clean ruthenium (0001) surface, reaction Hf(NMe2)4 → C8H23HfN4* + H* (by C-H scission; Hf(NMe2)4 = tetrakis(dimethylamido)hafnium) at a full inhibitor layer of butylamine (bound by BuNH2 → C4H10N* + ½ H2; 2.5 per nm²), less one molecule per cell,, 1.57 nm² supercell by optB88-vdW//r²SCAN+rVV10 (remark: not checked against measurements) → ΔE_TS (vs. separated reactants) -1.10 eV, ΔE‡ (from the adsorbed state) 0.44 eV, increase in TS energy caused by the inhibitor, relative to the uninhibited surface, each at its best site 1.63 eV, reaction energy from the separated reactants to the adsorbed products -2.00 eV